Calculated properties

According to PBEsol, TiSc2Sr3O9 in No. 164 has a N(E) within ~0.4 eV of EF of 0.671 states/eV per atom.
According to WC, NiGe4 in No. 152 has a N(E) within ~0.4 eV of EF of 0.380 states/eV per atom.